First-principles data

Task: estimate the BEEF-vdW on rev-vdW-DF2 geometries result for an ordered monolayer of the phosphonic acid C6H6F9O3P (R-PO(OH)2 → RPO3H* + ½ H2, R = 1H,1H,2H,2H-perfluorohexyl) on bare (110)-oriented tungsten surface (Γ = 3.54 molecules nm⁻², 1/cell) (remark: this kind of calculation missed its lab check; such changes were mostly too negative).
Answer: WF shift vs. uncoated substrate -0.88 eV

Q: What does optB88-vdW on rev-vdW-DF2 geometries give for an ordered monolayer of the thiol C12H26S (R-SH → RS* + ½ H2, R = dodecyl) on bare (100)-oriented copper surface (Γ = 5.26 molecules nm⁻², 2/cell) (remark: this kind of calculation missed its lab check; without the metal adatoms that real thiolates bind; such changes were mostly too negative; noisy by about 0.05 eV)?
A: The WF shift vs. uncoated substrate is -1.74 eV.

Q: What does rev-vdW-DF2 give for an ordered monolayer of the carboxylic acid C12H24O2 (R-COOH → RCOO* + H*, R = undecyl, H* on a surface anion) on clean (111) facet of Cu2O (Γ = 3.23 molecules nm⁻², 1/cell) (remark: this kind of calculation missed its lab check; such changes were mostly too negative; a non-stoichiometric surface may be more stable; protons moved, so the layer isn't quite the equation's product; includes a rearrangement of the surface)?
A: The surface-dipole contribution to the work function change on coating (vacuum-level step, no band bending) is -1.36 eV.

Task: estimate the BEEF-vdW on rev-vdW-DF2 geometries result for an ordered monolayer of the alcohol C4H10O (R-OH → RO* + ½ H2, R = butyl) on bare (0001)-oriented ruthenium surface (Γ = 4.54 molecules nm⁻², 2/cell) (remark: this kind of calculation missed its lab check; such changes were mostly too negative).
Answer: WF shift vs. uncoated substrate -1.60 eV

Q: What does optB88-vdW on rev-vdW-DF2 geometries give for an ordered monolayer of the carboxylic acid C12H22O2 (R-COOH → RCOO* + H*, R = undec-10-enyl, H* on a surface anion) on adsorbate-free monoclinic HfO2(-111) surface (Γ = 4.58 molecules nm⁻², 2/cell) (remark: this kind of calculation missed its lab check; such changes were mostly too negative)?
A: The surface-dipole contribution to the work function change on coating (vacuum-level step, no band bending) is -1.23 eV.

Task: estimate the optB88-vdW on rev-vdW-DF2 geometries result for an ordered monolayer of the thiol C18H38S (R-SH → RS* + H*, R = octadecyl, H* on a surface anion) on clean TiO2 anatase (101) (Γ = 3.45 molecules nm⁻², 2/cell) (remark: this kind of calculation missed its lab check; such changes were mostly too negative; protons moved, so the layer isn't quite the equation's product).
Answer: surface-dipole contribution to the work function change on coating (vacuum-level step, no band bending) -1.71 eV

Q: What does optB88-vdW on rev-vdW-DF2 geometries give for an ordered monolayer of the sulfonic acid C12H26O3S (R-SO3H → RSO3* + ½ H2, R = dodecyl) on bare (110)-oriented molybdenum surface (Γ = 3.58 molecules nm⁻², 1/cell) (remark: this kind of calculation missed its lab check; such changes were mostly too negative; noisy by about 0.05 eV)?
A: The WF shift vs. uncoated substrate is -2.70 eV.

Q: What does BEEF-vdW on rev-vdW-DF2 geometries give for an ordered monolayer of the phosphonic acid C18H39O3P (R-PO(OH)2 → RPO3H* + ½ H2, R = octadecyl) on bare (111)-oriented silver surface (Γ = 4.63 molecules nm⁻², 1/cell) (remark: this kind of calculation missed its lab check; such changes were mostly too negative)?
A: The WF shift vs. uncoated substrate is -0.56 eV.